Computed values

When cubic CuO2Zn in #216 is calculated with DFT (LDA) (remark: doubtful: it includes the strain energy of another functional's geometry), the energy relative to the P-4m2 order is -27.18 meV/atom.

When tetragonal ordered Rb1.5K1.5AgO in #99 is calculated with PBE+D4, the energy relative to the P-4m2 order is -0.800 meV/atom.

When HfZrO4 in Pban is calculated with DFT-PBE (remark: doubtful: it includes the strain energy of another functional's geometry), the energy relative to the P-4m2 order is -1.813 meV/atom.

When orthorhombic ordered Hg0.5Cd0.5Te in #46 is calculated with MACE-MPA-0 (machine-learned potential), the energy relative to the P-4m2 order is -0.601 meV/atom.

We ran GFN1-xTB (tight binding) on Ga2PAs in F-43m and found that its energy relative to the P-4m2 order is 3.329 meV/atom.

We ran DFT (LDA) on orthorhombic ordered AlSb0.5As0.5 in #46 (remark: doubtful: it includes the strain energy of another functional's geometry) and found that its energy relative to the P-4m2 order is 3.263 meV/atom.

When Ga2PN in P-4m2 (P222 order) is calculated with DFT-PBEsol, the energy relative to the P-4m2 order is -0.030 meV/atom.

When HfZr3O8 in I-42m is calculated with DFT-r2SCAN (remark: doubtful: it includes the strain energy of another functional's geometry), the energy relative to the P-4m2 order is -0.407 meV/atom.

When cubic ordered Ga0.5Al0.5Sb in #216 is calculated with DFT-PBEsol, the energy relative to the P-4m2 order is -0.794 meV/atom.

When orthorhombic ordered Cd0.5Zn0.5S in #46 is calculated with DFT-r2SCAN, the energy relative to the P-4m2 order is 9.068 meV/atom.

When rhombohedral ordered Ga0.5Al0.5N in #160 is calculated with PBE+D3(BJ) (remark: doubtful: it includes the strain energy of another functional's geometry), the energy relative to the P-4m2 order is 6.813 meV/atom.

We ran PET-OMAD-S (machine-learned potential) on CuPt-ordered Ga0.5In0.5Sb in #160 and found that its energy relative to the P-4m2 order is 6.159 meV/atom.